{"compound": "C14H24O2", "space_group": "P2_1", "method": "r²SCAN+rVV10", "mh* along b [m_0]": 11, "m* of holes at 14° from the c-axis [m_0]": 12, "effective hole mass along a direction tilted 14° from the normal to the b–c plane [m_0]": 18}
{"compound": "BaCaZr2O6", "space_group": "Imm2", "method": "r2SCAN", "hole eff. mass (a direction) [m_0]": 2.0, "c-axis hole effective mass [m_0]": 2.2, "mh* along b [m_0]": 4.3}
{"compound": "AgTl2Br2Cl", "space_group": "Cmc2_1", "method": "r²SCAN+rVV10", "mh* along b [m_0]": 1.4, "c-axis hole effective mass [m_0]": 1.9, "hole eff. mass (a direction) [m_0]": 2.3}
{"compound": "ZrCs2I4Cl2", "space_group": "C2/m", "method": "r²SCAN+rVV10", "mh* along b [m_0]": 0.61, "hole effective mass mh* at 7° from [100] [m_0]": 8.9, "mh* (7° from c*) [m_0]": 14}
{"compound": "C8H7O9Tb", "space_group": "P-1", "method": "r²SCAN+rVV10", "effective hole mass along a direction tilted 3° from the normal to the b–c plane [m_0]": 1.3, "effective hole mass along a direction 7 degrees from the crystallographic b axis [m_0]": 6.9, "mh* (7° from c*) [m_0]": 37}
{"compound": "K2CeDySe4", "space_group": "P2/m", "method": "r²SCAN+rVV10", "mh* along b [m_0]": 24}
{"compound": "CsZnI3", "space_group": "Cmc21", "method": "r²SCAN+rVV10", "hole eff. mass (a direction) [m_0]": 0.96, "mh* along b [m_0]": 2.0, "c-axis hole effective mass [m_0]": 5.0}
{"compound": "C11H9ClN2", "space_group": "P-1", "method": "r²SCAN+rVV10", "effective hole mass along a direction 18 degrees from the crystallographic b axis [m_0]": 2.6, "hole effective mass mh* at 17° from [100] [m_0]": 3.2}
{"compound": "MnCa2Te3", "space_group": "Cmcm", "method": "r²SCAN+rVV10", "c-axis hole effective mass [m_0]": 1.6, "mh* along b [m_0]": 3.4, "hole eff. mass (a direction) [m_0]": 9.3}
{"compound": "potassium strontium hexanitrocuprate(II)", "space_group": "Fmmm", "method": "r2SCAN", "c-axis hole effective mass [m_0]": 3.9, "hole eff. mass (a direction) [m_0]": 21}
{"compound": "Zn6O11B3H", "space_group": "R3c", "method": "r2SCAN", "in-plane (ab) hole effective mass [m_0]": 4.2, "c-axis hole effective mass [m_0]": 2.2}
{"compound": "AuMnO3", "space_group": "P2_1/m", "method": "r²SCAN+U", "mh* along b [m_0]": 3.4, "hole eff. mass (a direction) [m_0]": 4.9, "hole effective mass perpendicular to the ab plane [m_0]": 29}
{"compound": "AuPbTl2Br6", "space_group": "P-1", "method": "r²SCAN+rVV10", "effective hole mass along a direction 11 degrees from the crystallographic b axis [m_0]": 0.13, "hole effective mass mh* at 18° from [100] [m_0]": 1.6, "mh* (12° from c*) [m_0]": 4.6}
{"compound": "OsSr2Na3O6", "space_group": "C2/m", "method": "r2SCAN", "hole effective mass mh* at 5° from [100] [m_0]": 3.6, "mh* (5° from c*) [m_0]": 15}
{"compound": "KInS2", "space_group": "R-3m", "method": "r2SCAN", "in-plane (ab) hole effective mass [m_0]": 0.64, "c-axis hole effective mass [m_0]": 6.3}
{"compound": "NaAlSe2O8", "space_group": "C2/m", "method": "r2SCAN", "mh* along b [m_0]": 1.4, "hole effective mass along a direction 18° from [10−1] [m_0]": 1.7, "hole effective mass along a direction 10° from [101] [m_0]": 22}
{"compound": "NpBi2K3Te6", "space_group": "C2/m", "method": "r²SCAN+rVV10", "hole effective mass along a direction 3° from [101] [m_0]": 4.8, "mh* along b [m_0]": 45}
{"compound": "Li4VN3", "space_group": "Ibca", "method": "r2SCAN", "mh* along b [m_0]": 2.4, "c-axis hole effective mass [m_0]": 3.0, "hole eff. mass (a direction) [m_0]": 3.1}
{"compound": "wolframite-type iron orthovanadate", "space_group": "P2/c", "method": "r²SCAN+U", "effective hole mass along a direction tilted 32° from the normal to the b–c plane [m_0]": 1.1, "m* of holes at 32° from the c-axis [m_0]": 2.4, "mh* along b [m_0]": 3.4}
{"compound": "Cd2BaSb2", "space_group": "P-3m1", "method": "r²SCAN+rVV10", "in-plane (ab) hole effective mass [m_0]": 0.24, "c-axis hole effective mass [m_0]": 0.46}
{"compound": "TmTb3Li4Se8", "space_group": "R-3m", "method": "r2SCAN", "in-plane (ab) hole effective mass [m_0]": 1.9, "c-axis hole effective mass [m_0]": 0.35}
{"compound": "V3O8H", "space_group": "P2_1/m", "method": "r²SCAN+rVV10", "mh* along b [m_0]": 3.0, "effective hole mass along a direction tilted 6° from the normal to the b–c plane [m_0]": 3.8, "m* of holes at 6° from the c-axis [m_0]": 11}
{"compound": "Pb2RbP5O15", "space_group": "Pc", "method": "r2SCAN", "effective mass of holes normal to the (100) plane [m_0]": 2.1, "c-axis hole effective mass [m_0]": 3.5, "mh* along b [m_0]": 28}
{"compound": "Fe2CoBr8", "space_group": "C2/m", "method": "r²SCAN+U+rVV10", "mh* along b [m_0]": 1.0, "hole effective mass along a direction 13° from [101] [m_0]": 3.0, "hole effective mass along a direction 26° from [10−1] [m_0]": 18}